crystal  symmetry  system  theory  remark  result
cubic titanium nitride (TiN)  Fm-3m  Al randomly substituted for Ti, Ti-site fraction 24%, overall site fraction 12.0/100  LDA on PBEsol geometries  -  density of states at the Fermi level 0.32 states/(eV atom)
MoSi2  I4/mmm  free-standing 0.78 nm thick (001) film, 6 atomic layers, both faces Si-terminated and cut 1.29 Å above the next Mo layer, with 9.7 O atoms/nm² adsorbed in an ordered layer on the top face  r2SCAN  partly reconstructed from the ideal cut  density of states at the Fermi level (per atom of the conductor) 0.309 states/(eV atom)
cubic cobalt monosilicide (CoSi)  P2_13  freestanding (100) thin film (t = 0.66 nm), 12-atomic-layer slab, Co/Si termination on both sides, each cut 0.87 Å above the adjacent Co/Si layer  RPBE on rescaled r²SCAN geometries  functionals differ widely on its moments  density of states at the Fermi level 0.490 states/(eV atom)
tetragonal tungsten disilicide (WSi2)  I4/mmm  Ge randomly substituted for Si, Si-site fraction 9%, overall site fraction 5.8/100  PBEsol  -  density of states at the Fermi level 0.096 states/(eV atom)
Mo  Im-3m  free-standing 0.67 nm thick (110) film, 3 atomic layers, with 7.1 F atoms/nm² adsorbed in an ordered layer on the top face  PBEsol on rescaled r²SCAN geometries  -  density of states at the Fermi level (per atom of the conductor) 0.688 states/(eV atom)
cubic cobalt disilicide (CoSi2)  Fm-3m  freestanding (100) thin film (t = 1.24 nm), 9-atomic-layer slab, Si termination on both surfaces, ordered H overlayer adsorbed on the upper one at a coverage of 7.1 atoms/nm²  PBEsol on rescaled r²SCAN geometries  -  density of states at the Fermi level (per atom of the conductor) 0.382 states/(eV atom)
hexagonal cobalt (Co)  P6_3/mmc  freestanding (0001) thin film (t = 0.79 nm), 4-layer slab  RPBE on rescaled PBEsol geometries  a lower magnetic state may have been missed  density of states at the Fermi level 0.653 states/(eV atom)
a-PtSi  -  generated by melt quenching  r²SCAN on PBEsol geometries  a learned potential made the glass  density of states at the Fermi level 0.28 states/(eV atom); energy above the Pnma crystal 0.192 eV/atom
cubic cobalt aluminide (CoAl)  Pm-3m  randomly distributed Co vacancies, Co-site fraction 24%, overall site fraction 11.8/100  PBEsol  -  density of states at the Fermi level 0.42 states/(eV atom)
orthorhombic nickel monosilicide (NiSi)  Pnma  free-standing wire, 0.43 nm across and running along [010],, 4-atom Ni2Si2 repeat unit  PBEsol on rescaled r²SCAN geometries  -  density of states at the Fermi level (broadened, with the Fermi level inside its gap) 0.0079 states/(eV atom)
cubic aluminum (Al)  Fm-3m  Si randomly substituted for Al, concentration of 2.9 per 100 host sites  LDA on PBEsol geometries  -  density of states at the Fermi level 0.39 states/(eV atom)
cubic hafnium nitride (HfN)  Fm-3m  Cl randomly substituted for N, N-site fraction 24%, overall site fraction 12.0/100  PBEsol  the lattice partly rebuilt itself on relaxing; a cell changed shape, which a film might not allow; not fully relaxed  density of states at the Fermi level 0.37 states/(eV atom)
hexagonal tungsten carbide (WC)  P-6m2  freestanding (10-10) thin film (t = 1.77 nm), 14-atomic-layer slab, asymmetrically terminated, topmost layer C  PBEsol + non-self-consistent spin-orbit coupling on rescaled r²SCAN geometries  functionals differ widely on its moments  density of states at the Fermi level 0.342 states/(eV atom)
cubic nickel disilicide (NiSi2)  Fm-3m  randomly located hydrogen interstitial defects (H_i), concentration of 5.8 per 100 host sites  PBEsol  -  density of states at the Fermi level 0.27 states/(eV atom)
cubic Mo3Al  Pm-3n  freestanding (111) thin film (t = 0.75 nm), atomic layers: 11, termination: Al on both faces  r2SCAN  -  density of states at the Fermi level 0.616 states/(eV atom)
cubic ruthenium aluminide (RuAl)  Pm-3m  free-standing wire, 1.84 nm across and running along [100],, 60-atom Al30Ru30 repeat unit  PBEsol on rescaled r²SCAN geometries  functionals differ widely on its moments  density of states at the Fermi level 0.853 states/(eV atom)
cubic platinum (Pt)  Fm-3m  free-standing wire, 0.46 nm across and running along [110],, 3 atoms per unit cell  r²SCAN on rescaled PBEsol geometries  functionals differ widely on its moments; its moments gain little, and may vanish with more k-points; another spin state competes  density of states at the Fermi level 1.42 states/(eV atom)
a-Ir80P20  -  generated by melt quenching  LDA on PBEsol geometries  a learned potential made the glass  density of states at the Fermi level 0.82 states/(eV atom)
hexagonal molybdenum phosphide (MoP)  P-6m2  free-standing wire, 0.96 nm across and running along [0001],, 16-atom Mo8P8 repeat unit  PBEsol on rescaled r²SCAN geometries  functionals differ widely on its moments  density of states at the Fermi level 0.787 states/(eV atom)
W2N  I41/amd  randomly placed Si atoms on W sites, 12.0 per 100 lattice sites, or 18% of the W sites  r²SCAN on PBEsol geometries  many defects may have changed form on relaxing; not fully relaxed  density of states at the Fermi level 0.39 states/(eV atom)
cubic zirconium nitride (ZrN)  Fm-3m  freestanding (111) thin film (t = 1.19 nm), atomic layers: 9, termination: Zr on both faces  PBEsol on rescaled r²SCAN geometries  -  density of states at the Fermi level 0.642 states/(eV atom)
orthorhombic iridium monosilicide (IrSi)  Pnma  free-standing wire, 0.74 nm across and running along [010],, 10-atom Ir5Si5 repeat unit  PBEsol + non-self-consistent spin-orbit coupling on rescaled r²SCAN geometries  functionals differ widely on its moments; its moments gain little, and may vanish with more k-points  density of states at the Fermi level 0.511 states/(eV atom)
TiC  Fm-3m  randomly placed Cl atoms on C sites, 2.9 per 100 lattice sites, or 6% of the C sites  PBEsol  -  density of states at the Fermi level 0.20 states/(eV atom)
cubic tantalum carbide (TaC)  Fm-3m  O randomly substituted for C, C-site fraction 24%, overall site fraction 12.0/100  PBEsol  -  density of states at the Fermi level 0.33 states/(eV atom)